DFT results

Q: What does r2SCAN+U+rVV10 give for CoI$_4$Sr (I4$_1$/amd, #141)?
A: The magnitude of the Co quadrupole coupling constant is 19.7 MHz, the position of the highest-frequency peak in the cobalt NQR spectrum is 4.23 MHz, the zz component of the I electric-field-gradient tensor in its principal axis system is 27.4 ×10²¹ V/m², the η of the EFG at I is 0.61, the magnitude of the I quadrupole coupling constant is 455 MHz and the position of the highest-frequency peak in the iodine NQR spectrum is 129 MHz.

Task: estimate the DFT (r2SCAN) result for ordered Hf$_{0.5}$Ti$_{1.5}$C (P$\bar{3}$m1, #164).
Answer: magnitude of the Ti quadrupole coupling constant 9.51 MHz and position of the highest-frequency peak in the titanium NQR spectrum 2.02 MHz

Task: estimate the DFT (r2SCAN) result for Ge$_2$NiYZn (I$\bar{4}$m2, #119).
Answer: magnitude of the Ge quadrupole coupling constant 30.8 MHz and position of the highest-frequency peak in the germanium NQR spectrum 5.02 MHz

Task: estimate the DFT (r2SCAN) result for GaNb$_2$ (I4/mcm, #140).
Answer: magnitude of the Ga quadrupole coupling constant 28.2 MHz and position of the highest-frequency peak in the gallium NQR spectrum 14.1 MHz

Q: What does DFT (r2SCAN) give for BClO$_3$Zn$_2$ (R$\bar{3}$c, #167)?
A: The magnitude of the B quadrupole coupling constant is 2.50 MHz, the position of the highest-frequency peak in the boron NQR spectrum is 1.25 MHz, the zz component of the O electric-field-gradient tensor in its principal axis system is -6.45 ×10²¹ V/m², the η of the EFG at O is 0.90, the magnitude of the O quadrupole coupling constant is 3.99 MHz and the position of the highest-frequency peak in the oxygen NQR spectrum is 1.07 MHz.

Task: estimate the DFT (r2SCAN) result for InSbO4 (Cmmm).
Answer: magnitude of the Sb quadrupole coupling constant 170 MHz and position of the highest-frequency peak in the antimony NQR spectrum 45.4 MHz

Q: What does DFT (r2SCAN) give for BeEuH$_4$ (Pnma, #62)?
A: The magnitude of the Be quadrupole coupling constant is 0.191 MHz and the position of the highest-frequency peak in the beryllium NQR spectrum is 0.097 MHz.

Task: estimate the DFT (r2SCAN) result for CuFeGa$_2$Hf$_2$Ir$_2$ (P$\bar{4}$m2, #115).
Answer: magnitude of the Ga quadrupole coupling constant 4.93 MHz and position of the highest-frequency peak in the gallium NQR spectrum 2.62 MHz

Q: What does DFT (r2SCAN) give for Ni7GaBi2As2 (I4/mmm)?
A: The magnitude of the Bi quadrupole coupling constant is 187 MHz, the position of the highest-frequency peak in the bismuth NQR spectrum is 31.1 MHz, the zz component of the As electric-field-gradient tensor in its principal axis system is -8.06 ×10²¹ V/m², the η of the EFG at As is 0.00, the magnitude of the As quadrupole coupling constant is 60.6 MHz and the position of the highest-frequency peak in the arsenic NQR spectrum is 30.3 MHz.

Q: What does DFT (r2SCAN) give for FeGeRh (P4/nmm, #129)?
A: The magnitude of the Ge quadrupole coupling constant is 14.1 MHz and the position of the highest-frequency peak in the germanium NQR spectrum is 2.34 MHz.

Q: What does DFT (r2SCAN) give for CsClO2 (Cmcm)?
A: The magnitude of the Cl quadrupole coupling constant is 96.1 MHz, the position of the highest-frequency peak in the chlorine NQR spectrum is 50.0 MHz, the zz component of the O electric-field-gradient tensor in its principal axis system is 24.6 ×10²¹ V/m², the η of the EFG at O is 0.40, the magnitude of the O quadrupole coupling constant is 15.2 MHz and the position of the highest-frequency peak in the oxygen NQR spectrum is 4.44 MHz.

Q: What does DFT (r2SCAN) give for B$_2$CoNi (Amm2, #38)?
A: The magnitude of the Ni quadrupole coupling constant is 10.3 MHz and the position of the highest-frequency peak in the nickel NQR spectrum is 5.15 MHz.

Q: What does DFT (r2SCAN) give for Hf3Au4Ge2 (P-62m)?
A: The magnitude of the Ge quadrupole coupling constant is 34.5 MHz and the position of the highest-frequency peak in the germanium NQR spectrum is 5.75 MHz.

Q: What does DFT (r2SCAN) give for AlMn$_2$V$_6$ (C2/m, #12)?
A: The magnitude of the Al quadrupole coupling constant is 4.25 MHz and the position of the highest-frequency peak in the aluminum NQR spectrum is 1.16 MHz.

Q: What does DFT (r2SCAN) give for Hf6Ge2B (P-62m)?
A: The magnitude of the B quadrupole coupling constant is 0.976 MHz and the position of the highest-frequency peak in the boron NQR spectrum is 0.488 MHz.

Q: What does DFT (r2SCAN) give for Sr5Cu2O8 (I4/mmm)?
A: The magnitude of the O quadrupole coupling constant is 7.87 MHz and the position of the highest-frequency peak in the oxygen NQR spectrum is 2.33 MHz.

Task: estimate the DFT (r2SCAN) result for BiO$_6$Ru$_2$ (P$\bar{3}$1m, #162).
Answer: magnitude of the Ru quadrupole coupling constant 32.2 MHz, position of the highest-frequency peak in the ruthenium NQR spectrum 9.65 MHz, zz component of the O electric-field-gradient tensor in its principal axis system -5.96 ×10²¹ V/m², η of the EFG at O 0.12, magnitude of the O quadrupole coupling constant 3.69 MHz and position of the highest-frequency peak in the oxygen NQR spectrum 1.10 MHz

Task: estimate the r2SCAN+rVV10 result for Rb2SrThS4 (P2/m).
Answer: magnitude of the Th quadrupole coupling constant 1633 MHz and position of the highest-frequency peak in the thorium NQR spectrum 452 MHz

Task: estimate the DFT (r2SCAN) result for Y3As2S (P-3m1).
Answer: magnitude of the S quadrupole coupling constant 2.59 MHz and position of the highest-frequency peak in the sulfur NQR spectrum 1.30 MHz

Task: estimate the DFT (r2SCAN) result for IrMg$_2$Zn$_3$ (R$\bar{3}$m, #166).
Answer: magnitude of the Zn quadrupole coupling constant 31.9 MHz and position of the highest-frequency peak in the zinc NQR spectrum 9.53 MHz

Q: What does r2SCAN+rVV10 give for C$_{12}$H$_{12}$CuN$_2$O$_8$ (P$\bar{1}$, #2)?
A: The magnitude of the Cu quadrupole coupling constant is 80.4 MHz and the position of the highest-frequency peak in the copper NQR spectrum is 40.5 MHz.

Task: estimate the DFT (r2SCAN) result for FeVZr (Imma, #74).
Answer: magnitude of the V quadrupole coupling constant 1.95 MHz, position of the highest-frequency peak in the vanadium NQR spectrum 0.419 MHz, zz component of the Fe electric-field-gradient tensor in its principal axis system -1.22 ×10²¹ V/m² and η of the EFG at Fe 0.30

Q: What does DFT (r2SCAN) give for Ge$_2$MnSr (P2$_1$/m, #11)?
A: The magnitude of the Mn quadrupole coupling constant is 7.98 MHz and the position of the highest-frequency peak in the manganese NQR spectrum is 2.22 MHz.

Q: What does r2SCAN+rVV10 give for ordered InI$_{0.8}$Cl$_{0.2}$ (I4, #79)?
A: The magnitude of the Cl quadrupole coupling constant is 8.73 MHz and the position of the highest-frequency peak in the chlorine NQR spectrum is 4.37 MHz.